Simulation summary

| Crystal | Symmetry | Theory | Result |
|---|---|---|---|
| ZnV4S8 | F-43m | r2SCAN | density-of-states mass of conduction electrons 0.73 m_0; effective density of states for electrons at room temperature 1.6e+19 per cm³; energy separation to the next conduction band of the same spin 0.00 eV; energy offset to the CBM of the other spin channel 0.19 eV; hole mass 4.5 m_0; hole density-of-states effective mass 12 m_0 |
| SrLa4Zn5 | P4/mmm | r2SCAN | C11 68.0 GPa; C12 33.6 GPa; C13 30.9 GPa; C33 69.4 GPa; C44 31.2 GPa; C66 34.9 GPa |
| SrCa3F8 | Pm-3m | r2SCAN shifted to the HSE06 gap | long-wavelength refractive index 1.46; electronic contribution to the dielectric constant 2.14; n(589 nm) 1.47; constringence 110; direct absorption edge (α = 1 μm⁻¹) 9.47 eV; computed excess of the optical onset over the energy gap 0.23 eV |
| EuAu2 | Imma | r2SCAN | D(E_F) 0.42 per eV per atom |